{"compound": "ZrO2:(Si,Ti) in the polar Pca2₁ phase, on 3.12% and 3.12% of cation sites respectively", "system": "σ = 0, Zr30SiTiO64 SQS (one configuration), monodomain, direction 1 = longest axis, direction 3 = +P defined from the fluorite structure", "method": "r2SCAN meta-GGA", "remark": "not checked against measurements; the polar phase is strongly distorted", "piezoelectric constant e31 [C/m²]": -0.87, "piezoelectric constant e32 [C/m²]": -2.16, "piezoelectric constant e15 [C/m²]": -0.17, "piezoelectric constant e24 [C/m²]": 1.29}